Simulation summary

CS$_{14}$ in R-3m, at 4 GPa by RS-DDH => calculated smallest valence-to-conduction band gap at the same k-point 3.588 eV
CaNbVO$_6$ in Cm by WC => calculated smallest valence-to-conduction band gap at the same k-point 2.577 eV
YRhH$_6$ in R-3m, under uniaxial strain of -1% in the [0001] direction by hybrid DFT (HSE06) => calculated smallest valence-to-conduction band gap at the same k-point 3.023 eV, energy relative to the unstrained structure 0.359 meV per atom, axial stress under uniaxial loading (tensile positive) -1.183 GPa
BaSe$_6$ in C2/c by hybrid DFT (HSE06) => calculated smallest valence-to-conduction band gap at the same k-point 0.605 eV
Ba2ZnAsSb in Cmc21 by N12-SX => calculated smallest valence-to-conduction band gap at the same k-point 1.167 eV
C$_9$H$_6$CrO$_3$ in P2$_1$/m, at 3 GPa by HSE06+D3 => calculated smallest valence-to-conduction band gap at the same k-point 4.300 eV
Mg$_2$SbPO$_6$ in Cmcm by HSE12s => calculated smallest valence-to-conduction band gap at the same k-point 4.664 eV
Fr$_2$NiH$_4$ in I4/mmm by hybrid DFT (HSE06) => calculated smallest valence-to-conduction band gap at the same k-point 2.664 eV, Hill-averaged shear modulus G$_H$ 5.14 GPa, E$_{Hill}$ 13.52 GPa, elastic stiffness constant C$_{11}$ 16.46 GPa, elastic stiffness constant C$_{12}$ 9.34 GPa, elastic stiffness constant C$_{13}$ 8.30 GPa
ordered inverse spinel Zn$_2$TiO$_4$ by DFT (r2SCAN) => calculated smallest valence-to-conduction band gap at the same k-point 2.780 eV [expt.: Zn2TiO4 (cubic inverse spinel, Fd-3m): optical gap = 3.44 eV (direct Tauc plot, phase assigned within multiphase powder, diffuse reflectance Tauc plot)]
PbSnBeSe$_3$ in P2$_1$/m by SOGGA (remark: doubtful: the gap is so narrow that the bands may be crossed or inverted) => calculated smallest valence-to-conduction band gap at the same k-point 0.767 eV
CdSn3S3Se in R3m, on the lattice of CdPb3S3Se by DFT (PBEsol) (remark: doubtful: the gap is so narrow that the bands may be crossed or inverted) => calculated smallest valence-to-conduction band gap at the same k-point 0.187 eV
MgPb$_3$SnS$_5$ in R3m by hybrid DFT (HSE06) => calculated smallest valence-to-conduction band gap at the same k-point 0.789 eV